Within r2SCAN+D3(BJ), Nb2Ti4CN5(100) (space group C2/m) (4.5 Å film) is found to have a WF of 3.0 eV.

A sheet of SnAt2 (space group P63mc) (1 layer) was studied in r2SCAN+rVV10, where its E_vac − E_VBM equals 5.6 eV.

Within r2SCAN, a (110) film of HfZr2Ag (about 9 Å thick, with Nb for the outermost Zr) is found to have a WF of 3.8 eV.

Within PBEsol, a (10-10) film of Sr2Ag6Sn (about 10 Å thick (on the ordered crystal's own axes), with Cu for the outermost Ag) is found to have a mean nearest-neighbour (NN) spacing of 2.738 angstrom, a thickness t measured between outermost atomic centres of 8.211 angstrom and a substituent–host nearest-neighbor distance in the film of 2.518 angstrom.

IrRuLa4(100) (space group Cmmm) (14.1 Å film) was studied in PBEsol, where its density of states N(E) averaged over approximately EF ± 0.2 eV equals 0.698 states/eV per atom.

Within LDA, Mn substituting for Fe in FeAsO4 (space group C2) (1 in 4) is found to have a net magnetic moment of the simulation cell (spin only) of 1 μB and a maximum atom-resolved spin moment of 4.006 μB.

Within rev-vdW-DF2, the As_S defect (site 1 of 3) in Sn2HfS6 (space group P-3m1) (1 in 24) is found to have a substitutional energy of 1.9 eV.

Al3Ru2Mg(110) (space group P4/mmm) (8.7 Å film) was studied in r2SCAN, where its WF equals 4.4 eV.

Ni substituting for Zn in CaZnGe (space group P63/mmc) (1 in 8) was studied in LDA, where its substitutional energy equals 0.5 eV.

Within HSEsol, the Zn_Ni defect in AuNi4Sc (space group F-43m) (3.12% Zn) is found to have a density of states N(E) averaged over approximately EF ± 0.4 eV of 0.503 states/eV per atom.

The (110) surface of Ca2Ge3O8 (space group C2/m) (15.4 Å film) was studied in SevenNet-l3i5 (machine-learned potential), where its surface energy equals 0.8 J m-2.

Within PBEsol+DMFT, InGaCrAlO6 (space group R3) is found to have a largest local d moment surviving at long times in the paramagnet of 2.930 μB and a maximum instantaneous local moment of a d shell of 3.062 μB.

Within BEEF-vdW, NiCo3TaZr (space group R3m) (remark: doubtful: the average over energy may be far from the value at the Fermi level itself, and can even change the other way) is found to have a density of states N(E) averaged over approximately EF ± 0.4 eV of 1.366 states/eV per atom.

MoMgF6 (space group C2/m) was studied in CHGNet 0.3.0+D3(BJ) (machine-learned potential), where its V/N equals 13 Å³/atom.

ZnAgPt2Sc4(11-20) (space group R-3m) (11.6 Å film) was studied in PBEsol, where its WF equals 3.7 eV.

Within r2SCAN, PtZr2Si2(100) (space group Immm) (5.7 Å film) is found to have a density of states N(E) averaged over approximately EF ± 0.2 eV of 0.667 states/eV per atom.